Simulation summary

| compound | space group | system | method | remark | result |
|---|---|---|---|---|---|
| *CH2C(O)CHNCH → *CH2C(O)CHNC + *H over Cu(111) | - | - | harmonic transition-state theory on rev-vdW-DF2 | this method missed its lab check on barriers | log10 of the forward rate constant in s⁻¹ (200 °C) 4.4; log10 of the forward rate constant in s⁻¹ (300 °C) 5.9; log10 of the forward rate constant in s⁻¹ (400 °C) 7.0; log10 of the backward rate constant in s⁻¹ (300 °C, per site at unit coverages) 6.1 |
| CHNH* on γ-TiAl(110) with Al termination | - | - | optB88-vdW//rev-vdW-DF2 | the same calculation in rev-vdW-DF2 missed its lab check | formation energy (against CH4(g), NH3(g) and H2(g)) 0.88 eV |
| C | No. 227 | Zn at an interstitial site, defect conc. 1E20/cm³, charge 0 | HSE06 (partly with r2SCAN force constants) + T-matrix and Boltzmann transport | the same calculation in r2SCAN missed its lab check; from a small supercell, whose images affect the defect strongly | lattice thermal conductivity at 300 K (with only the defect's force-constant change, as if it had no mass) 692 W/(m K) |
| CuAl2 | I4/mcm | Zn on Cu's site | r2SCAN meta-GGA | - | relaxation volume (192-site supercell) 4.5 Å³; distance from the defect atom to the nearest Cu atom 2.38 Å; Bader charge of the Zn defect atom -1.50 e |
| Hf0.5Zr0.5O2 in the antipolar Pbca structure with a cation-site Ge doping level of 6.25% | - | on a (001) polar-phase template at 0% epitaxial strain, in its own energetically favored orientation, one Hf15Zr15Ge2O64 quasirandom configuration | r2SCAN meta-GGA | not checked against measurements | energy relative to the polar Pca21 film 27.0 meV per formula unit |
| bare RuAl(110) | - | surface Al atom (bonded to 6 Ru and 4 Al, and to O of the adsorbate; 0.2 Å below the adsorbate-free surface's top heavy atom) beside intact adsorbed WOCl4, coverage 1.00 per nm² | r2SCAN ΔSCF on r2SCAN+rVV10 geometries | its lab check passed, but had no case like this; at best metastable, as a reacted form is lower | core-level Al 2p3/2 binding-energy shift (relative to the substrate's own line) 0.44 eV; initial-state part of the Al 2p3/2 shift (relative to the substrate's own line) 0.47 eV; final-state (screening) part of the Al 2p3/2 shift (relative to the substrate's own line) -0.03 eV |
| alpha-Al2O3 | R-3c | La on Al's site, charge +2, spin 1, about C1 symmetry, nucleus: Al with 6 O at 1.84 to 1.98 Å, 1.88 Å from the atom with the most spin | PBEsol on HSE06 geometries | the sign means little, as η is near 1 | quadrupole coupling eQVzz/h of ²⁷Al 1.57 MHz |
| SiCl on Pt(111) | - | cell cross-section 1.29 nm^2 | rev-vdW-DF2 | the surface itself rearranges; at best metastable in rev-vdW-DF2 | work function (8.6 per nm²) 4.89 eV; mean Bader charge per adsorbate (8.6 per nm²) 1.23 e; work function (9.3 per nm²) 5.15 eV; mean Bader charge per adsorbate (9.3 per nm²) 1.15 e |
| amorphous In-Ga-Zn oxide (In:Ga:Zn = 5:1:6) | - | In atom (bonded to 5 O at 2.03 to 2.26 Å), defect-free, quenched sample 3 | r2SCAN meta-GGA | such values missed their lab check, which had only other elements; a learned potential made the glass | quadrupole coupling C_Q of ¹¹⁵In 283 MHz; field-gradient asymmetry η 0.64 |
| quartz (SiO2) | No. 154 | substitutional C on the Si site next to substitutional Ga on the Si site, charge 0, spin 1/2, about C1 symmetry, nucleus: O with 1 Si at 1.66 Å, with the most spin | r2SCAN on HSE06 geometries | in a test radical the isotropic part was over 25% off the all-electron value | isotropic ¹⁷O hyperfine coupling a -91.8 MHz; axial ¹⁷O hyperfine coupling b (A∥ = a + 2b) -133 MHz |
| reaction Ti(N(CH3)2)2(NH2)Cl* → Ti(N(CH3)2)2Cl* + NH2* on N/Ti-terminated TiN(100) | - | - | RPBE//rev-vdW-DF2 | - | activation barrier from the adsorbed reactant 1.46 eV |
| Zn + Cd system (two neutral atoms in free space) | - | spin treatment: unrestricted, state: lowest found | scalar-relativistic LDA | unlike r2SCAN's | net number of unpaired spins (1.4 Å apart) 0.00 |
| OH-terminated amorphous HfO2 (6.7 OH nm⁻²) | - | reaction HfCp(OMe)3 → Hf(C5H5)(OMe)2* + OMe* (HfCp(OMe)3 = (cyclopentadienyl)trimethoxohafnium), simulation cell cross-section 1.19 nm² | r2SCAN+rVV10 | this method missed its lab check on barriers; a lower path may exist; one patch of a glass that a learned potential made | activation barrier (from the adsorbed state) 1.34 eV; transition-state energy (relative to the separated reactants) -1.56 eV |
| substitutional N on the O site in amorphous In-Ga-O (In:Ga = 1:1) | - | site-averaged | HSE06 hybrid DFT | a learned potential made the glass; not checked against measurements, and a related check on crystals missed; the RPA puts such levels lower in energy | transition level below conduction band (+1/-1) 0.73 eV |
| cleavage of the Si–F bond in Si(SiH3)3–F (a cluster model of halogen-etched silicon) by H3PO4 in aqueous solution | - | associative pathway, 3 additional explicit waters, etchant concentration 1 mol/L | PBE0-D3(BJ)/SMD//B3LYP-D4 | this method missed its lab check; in ωB97M-V/SMD it lies below a neighboring minimum, so is no barrier from that side | Gibbs energy of the first transition state relative to the separated reactants (Si-O forms and H transfer, 25 °C) 45.1 kJ/mol |
| cubic Sc2O3 | Ia-3 | Cl on O's site | r2SCAN meta-GGA | - | unpaired electrons (charge +1) 0.0; unpaired electrons (charge 0) 1; unpaired electrons (charge -1) 0.0; local moment on the Cl atom (charge 0, in its PAW sphere) 0.00 μB |